[CCSD(T) with measured sublimation enthalpies] reaction Rh(C2H4)2Cp(g) + 20 O3(g) → Rh(s) + 9 CO2(g) + 9/2 H2(g) + 20 O2(g) + 2 H2O(g): ΔH(298 K) of reaction = -73.85 eV
[r2SCAN+rVV10] α-cristobalite SiO2(101) with 4.9 single silanols per nm², band of the rock of CH3 bonded to C (mixed with the antisymmetric N-C stretch of CH3 bonded to N; the highest in wavenumber of 4 such; one mode per cell) at the reacting site after the step O-H* + Mo(NtBu)2(NMe2)2 → O-Mo(NtBu)2(NMe2)* + HNMe2, 1.6 nm² cell (remark: the product may have lower forms): relative weight of the specified vibration in the band = 33 %
[r2SCAN+rVV10//rev-vdW-DF2] SiCl adsorbed on Si-terminated tetragonal MoSi2(112) precovered with 4.8 Si per nm², 1.24 nm² cell (remark: the same calculation in rev-vdW-DF2 missed its lab check on clean surfaces): E_form (ref. SiH4(g), HCl(g), H2(g)) = -1.68 eV
[B2GP-PLYP-D3(BJ)//ωB97X-D3(BJ)] the gas-phase ion-pair formation e⁻ + ZrCl4(NH3) → ZrCl4⁻ + NH3⁺ + e⁻ (remark: not checked against measurements): thermochemical onset at 0 K = 9.49 eV
[PBEsol on r2SCAN geometries] TiAlN2 in I41/amd, Mn migration by the vacancy mechanism, an ordered alloy, on N's site, paired with a vacancy of N (remark: the same calculation in r2SCAN missed its lab check; a lower path may be missing): activation energy of diffusion at a fixed vacancy concentration = 2.38 eV
[HSE06 on r2SCAN+rVV10 geometries] B1-phase ZnO with Mg occupying 25% of cation sites, unstressed, disorder represented by a single Zn36Mg12O48 quasirandom cell (remark: not checked against measurements): VBM position with the wurtzite VBM as zero, anion-aligned = 0.16 eV, CBO with respect to the wurtzite phase (anion-aligned, positive if higher than in wurtzite) = 0.55 eV
[LAK ΔSCF on r2SCAN geometries] low-density amorphous structure of InGaZnO4 at 4.75 grams per cubic centimetre, hydroxyl's O at interstitial H (charge -1; with two electrons trapped on metals) (remark: a learned potential made the glass; some sites may ionize in a larger cell; some sites include a lasting rearrangement of the glass; most sites are probably less stable than at charge +1): dispersion (1 s.d.) of oxygen 1s core-level shifts among 32 sites = 0.52 eV
[transition-state theory on r2SCAN+rVV10] surface-fluorinated α-Al2O3(0001), 15.3 F nm⁻², ligand transfer F* + Ga(CH3)3 → CH3* + GaF(CH3)2, which hands CH3 to a top Al atom (originally bonded to 3 O and 3 F), 1.37 nm^2 surface supercell (remark: this method missed its lab check on barriers; the products lie above the transition state): log10 of the kinetic constant in s⁻¹ for the adsorbed molecule passing over the barrier at 150 °C = -6.9, log10 of the kinetic constant in s⁻¹ for the adsorbed molecule passing over the barrier at 250 °C = -3.1, log10 of the kinetic constant in s⁻¹ for the adsorbed molecule passing over the barrier at 350 °C = -0.6